We ran B2GP-PLYP-D3(BJ)//ωB97X-D3(BJ) on the gas-phase dissociative ionization e⁻ + AsH2(OMe) → AsH(OMe)⁺ + H + 2 e⁻ (remark: not checked against measurements) and found that its thermochemical threshold Eth(0 K) is 10.75 eV.